compound	space group	experimental value	theory	remark	result
quadruple perovskite SrCu3Fe4O12	-	-	r²SCAN	-	maximum local magnetic moment 3.16 Bohr magnetons; saturation magnetization 0.79 T; abs(P(EF)) 77 %; energy of the lowest non-ferromagnetic order relative to the ferromagnetic state 29 meV per magnetic atom
rhombohedral GdCl2 (gadolinium chloride)	R3m, #160	-	r2SCAN+D4	the magnetic order is undecided	net spin moment 2.67 μ_B/atom
trigonal Sr-La-Al compound SrLa3Al8	P3m1, #156	-	r²SCAN	-	crystal density 4.39 g/cm^3; formation energy with respect to competing phases 33 meV atom⁻¹; E_coh per atom 3.97 eV/atom; electronic density of states at the Fermi level N(EF) 0.57 per eV per atom
monoclinic LiFeAs2O7	P21, #4	LiFeAs2O7 (C2): ordered moment 4.28 μB (for Fe, incommensurate spiral structure, neutron powder diffraction)	r2SCAN+U	-	maximum local magnetic moment 4.03 Bohr magnetons; saturation magnetization 0.00 T; energy of the lowest non-ferromagnetic order relative to the ferromagnetic state -15 meV per magnetic atom